Simulation summary

At the ωB97M-V/SMD//B3LYP-D4 level, the formation of SiCl(OH)2(SiH3) and SiH3Cl from Cl2 and Si(OH)2(SiH3)2 in aqueous solution (undissociated molecules at 1 mol/L in pure water, no explicit solvent) (remark: checked against only a few measurements) shows a Gibbs energy of reaction at 25 °C of -395.7 kJ/mol and an electronic energy of reaction of -395.8 kJ/mol.